{"formula": "BaZn2Ga", "sg": "R-3m", "xc": "r²SCAN", "volume [Å³ per atom]": 24.6}
{"formula": "BaO4PuRb", "sg": "I4mm", "xc": "r²SCAN", "volume [Å³ per atom]": 18.5}
{"formula": "GaMn2Ru3", "sg": "Cmmm", "xc": "r²SCAN", "volume [Å³ per atom]": 13.4}
{"formula": "CMgSbSc2", "sg": "P4/mmm", "xc": "r²SCAN", "volume [Å³ per atom]": 18.0}
{"formula": "CuH6O6Ra2", "sg": "P21/c", "xc": "r2SCAN+U", "volume [Å³ per atom]": 11.6}
{"formula": "Hf4AuZn3", "sg": "Pmm2", "xc": "r²SCAN", "volume [Å³ per atom]": 18.5}
{"formula": "BiCsNb2O7", "sg": "Pmc21", "xc": "r²SCAN", "volume [Å³ per atom]": 15.6}
{"formula": "BH2Li", "sg": "Cm", "xc": "r²SCAN", "volume [Å³ per atom]": 7.7}